At the r²SCAN+rVV10 level, MnO (Cmc2_1) (-1% biaxial strain in the (001) plane) shows a net magnetic moment of 0.00 μB per atom.